The complex formed by a substitutional carbon impurity at the aluminum site and a substitutional germanium impurity at the aluminum site (CAl–GeAl) in alpha-Al2O3 was studied in HSE06 (remark: C_Al–Ge_Al(-4) can rearrange into a lower defect; C_Al–Ge_Al(-4) has rearranged away from the named sites; the host may rearrange around C_Al–Ge_Al(-4); C_Al–Ge_Al(-4) may not be converged), where its metastable (−4/−5) thermodynamic transition level above the valence band edge equals 7.85 eV and its metastable (−4/−5) thermodynamic transition level below the conduction band edge equals 0.25 eV.
The complex formed by a substitutional lanthanum impurity at the hafnium site and a substitutional scandium impurity at the hafnium site (LaHf–ScHf) in HfO2 (Pca21, #29) was studied in HSE06 (remark: the host may rearrange around La_Hf–Sc_Hf(0)), where its metastable (0/−1) thermodynamic transition level above the valence band edge equals 1.50 eV and its metastable (0/−1) thermodynamic transition level below the conduction band edge equals 4.59 eV.
Within r2SCAN, the complex formed by a substitutional carbon impurity at the oxygen site and a fluorine interstitial defect (C_{O}–F_{i}) in baddeleyite (ZrO2) (remark: C_O–F_i(+2) can rearrange into a lower defect; C_O–F_i can rearrange into a lower defect) is found to have a metastable (+2/+1) thermodynamic transition level above the valence band edge of 2.50 eV.
An oxygen–scandium divacancy (VO–VSc) in cubic Sc2O3 (Ia-3, #206) was studied in HSE06 (remark: the host may rearrange around v_O–v_Sc(+2)), where its metastable (+2/+1) thermodynamic transition level above the valence band edge equals 1.62 eV and its metastable (+2/+1) thermodynamic transition level below the conduction band edge equals 4.08 eV.
Within r2SCAN, the complex formed by a vacancy on the oxygen sublattice and a hydrogen interstitial defect (V_{O}–H_{i}) in quartz-type GeO2 (remark: v_O–H_i(+3) may not be converged) is found to have a metastable (+3/+2) thermodynamic transition level above the valence band edge of 1.68 eV.
The complex formed by a substitutional aluminum impurity at the hafnium site and a substitutional lanthanum impurity at the zirconium site (AlHf–LaZr) in HfZrO4 (Pc, #7) (alloy in an ordered configuration) was studied in HSE06 (remark: Al_Hf–La_Zr can rearrange into a lower defect), where its metastable (−1/−2) thermodynamic transition level above the valence band edge equals 1.28 eV and its metastable (−1/−2) thermodynamic transition level below the conduction band edge equals 4.30 eV.
The complex formed by a substitutional indium impurity at the gallium site and a substitutional nitrogen impurity at the oxygen site (InGa–NO) in monoclinic Ga2O3 was studied in HSE06 (remark: In_Ga–N_O(+4) can rearrange into a lower defect; In_Ga–N_O(+4) has rearranged away from the named sites; In_Ga–N_O(+4) may not be converged; the host may rearrange around In_Ga–N_O(+4)), where its metastable (+4/+3) thermodynamic transition level above the valence band edge equals 0.63 eV and its metastable (+4/+3) thermodynamic transition level below the conduction band edge equals 3.55 eV.
A vacancy of Si next to interstitial O in β-Si3N4 (P63/m) was studied in HSE06 (remark: v_Si–O_i(0) can rearrange into a lower defect; v_Si–O_i can rearrange into a lower defect), where its metastable (+1/0) thermodynamic transition level above the valence band edge equals 0.23 eV and its metastable (+1/0) thermodynamic transition level below the conduction band edge equals 5.54 eV.
Within r2SCAN, Hf on La's site next to interstitial O in hexagonal La2O3 (P-3m1) (remark: the host may rearrange around Hf_La–O_i(-3)) is found to have a metastable (−2/−3) thermodynamic transition level above the valence band edge of 4.51 eV.
Within r2SCAN, the complex formed by a substitutional germanium impurity at the silicon site and a substitutional germanium impurity at the silicon site (GeSi–GeSi) in α-quartz SiO2 (P3221, #154) is found to have a metastable (0/−1) thermodynamic transition level above the valence band edge of 6.00 eV.